Simulation summary

When the (11-20) surface of NaCuAs (space group P63/mmc) (8.1 Å film) is calculated with DFT (PBE), the mean distance to the nearest neighbour is 2.536 Å, the distance between the film's outermost nuclei is 6.433 Å and the shortest distance between two atoms is 2.268 Å.
We ran DFT (PBEsol) on the (001) surface of rock-salt ZnO (space group Fm-3m) (6.4 Å film) and found that its mean distance to the nearest neighbour is 2.117 Å, its distance between the film's outermost nuclei is 4.295 Å and its shortest distance between two atoms is 2.100 Å.
When the (010) face of Ir3Pt (space group Pmmn, no. 59) (film 7.7 angstroms in thickness) is calculated with DFT (PBEsol), the mean distance to the nearest neighbour is 2.650 Å, the distance between the film's outermost nuclei is 5.759 Å and the shortest distance between two atoms is 2.625 Å.
We ran DFT (PBEsol) on a (10-10) film of Ti (about 10 Å thick, with Nb for the outermost Ti) and found that its mean distance to the nearest neighbour is 2.727 Å, its height between the outermost atoms is 7.460 Å and its distance from a replaced site to the nearest atom of the rest of the film is 2.726 Å.
We ran PBE+D3(BJ) on a two-dimensional structure of BaZrTe6 (space group Amm2, no. 38) (2-layer) and found that its mean distance to the nearest neighbour is 3.089 Å, its height between the outermost atoms is 22.54 Å and its mean spacing of the layers is 13.01 Å.
When the (110) face of inverse Heusler Fe2NiSi (film 7.9 angstroms in thickness) is calculated with DFT (PBEsol), the mean distance to the nearest neighbour is 2.372 Å, the distance between the film's outermost nuclei is 6.010 Å and the shortest distance between two atoms is 2.338 Å.
We ran DFT-LDA on the (010) surface of W2MoGeSi5 (space group Fmm2) (13.6 Å film) and found that its mean distance to the nearest neighbour is 2.533 Å, its distance between the film's outermost nuclei is 11.49 Å and its shortest distance between two atoms is 2.493 Å.
We ran DFT (PBEsol) on the (11-20) surface of SnGeSTe (space group R3m) (4.1 Å film) and found that its mean distance to the nearest neighbour is 2.558 Å, its distance between the film's outermost nuclei is 2.036 Å and its shortest distance between two atoms is 2.407 Å.
When a (110)-cut slab of IrAl (≈11 Å thick, Al → W substitution at the outermost Al sites) is calculated with DFT (PBEsol), the mean distance to the nearest neighbour is 2.579 Å, the height between the outermost atoms is 8.832 Å and the distance from a replaced site to the nearest atom of the rest of the film is 2.597 Å.
When a sheet of Tl2O (space group R-3m) (2 layers) is calculated with r2SCAN+rVV10, the mean distance to the nearest neighbour is 2.523 Å, the height between the outermost atoms is 9.471 Å and the mean spacing of the layers is 6.435 Å.
When the (100) surface of rutile SnO2 (space group P42/mnm) (4.8 Å film) is calculated with DFT (PBEsol), the mean distance to the nearest neighbour is 2.015 Å, the distance between the film's outermost nuclei is 4.456 Å and the shortest distance between two atoms is 2.009 Å.
When a two-dimensional structure of Ga2SeS is calculated with DFT (PBEsol), the mean distance to the nearest neighbour is 2.387 Å, the height between the outermost atoms is 4.887 Å, the lattice constant a is 3.674 Å, the lattice constant b is 19.05 Å and the mean distance from Ga to its 4 nearest neighbours is 2.417 Å.